Calculated properties

r2SCAN meta-GGA gives CsLiB<sub>2</sub>Cl<sub>8</sub> (R-3, no. 148) a band gap E<sub>g</sub> neglecting spin-orbit coupling (r2SCAN) of 6.72 eV. r2SCAN meta-GGA gives TiIrZnAl (F-43m, no. 216) a band gap E<sub>g</sub> neglecting spin-orbit coupling (r2SCAN) of 0.42 eV. r2SCAN meta-GGA predicts that Hg<sub>3</sub>In<sub>4</sub>Cl<sub>4</sub> (Amm2, no. 38) has a band gap E<sub>g</sub> neglecting spin-orbit coupling (r2SCAN) of 0.87 eV. r2SCAN meta-GGA predicts that RbHg3F7 (C2/m) has a band gap E<sub>g</sub> neglecting spin-orbit coupling (r2SCAN) of 1.69 eV. r2SCAN meta-GGA predicts that natroxalate (disodium oxalate) has a band gap E<sub>g</sub> neglecting spin-orbit coupling (r2SCAN) of 3.86 eV. r2SCAN meta-GGA predicts that Ba<sub>6</sub>Ge<sub>2</sub>O (P2<sub>1</sub>/c, no. 14) has a band gap E<sub>g</sub> neglecting spin-orbit coupling (r2SCAN) of 0.19 eV. r2SCAN meta-GGA gives Ca<sub>3</sub>SnBr<sub>8</sub> (R-3m, no. 166) a band gap E<sub>g</sub> neglecting spin-orbit coupling (r2SCAN) of 3.37 eV. r2SCAN meta-GGA predicts that NaHSeO4 (P21/c) has a band gap E<sub>g</sub> neglecting spin-orbit coupling (r2SCAN) of 4.53 eV. r2SCAN meta-GGA predicts that ZnInF<sub>4</sub> (P1, no. 1) has a band gap E<sub>g</sub> neglecting spin-orbit coupling (r2SCAN) of 3.00 eV. r2SCAN meta-GGA gives RaAl<sub>2</sub>O(BO<sub>3</sub>)<sub>2</sub> (R32, no. 155) a band gap E<sub>g</sub> neglecting spin-orbit coupling (r2SCAN) of 4.92 eV. r2SCAN meta-GGA gives MgGa2SnAs4 (I-42m) a band gap E<sub>g</sub> neglecting spin-orbit coupling (r2SCAN) of 0.85 eV. r2SCAN meta-GGA gives AcP<sub>2</sub>O<sub>6</sub>Cl (C2/c, no. 15) a band gap E<sub>g</sub> neglecting spin-orbit coupling (r2SCAN) of 5.14 eV. r2SCAN meta-GGA gives Li<sub>2</sub>HgSiTe<sub>4</sub> (I-42m, no. 121) a band gap E<sub>g</sub> neglecting spin-orbit coupling (r2SCAN) of 1.20 eV. r2SCAN meta-GGA predicts that Na2TlBiSe4 (P2/m) has a band gap E<sub>g</sub> neglecting spin-orbit coupling (r2SCAN) of 0.13 eV. r2SCAN meta-GGA predicts that Ti4OTe9I4 (C2/c) has a band gap E<sub>g</sub> neglecting spin-orbit coupling (r2SCAN) of 0.59 eV. r2SCAN meta-GGA predicts that CsTl<sub>2</sub>TaO<sub>4</sub> (Imm2, no. 44) has a band gap E<sub>g</sub> neglecting spin-orbit coupling (r2SCAN) of 3.42 eV.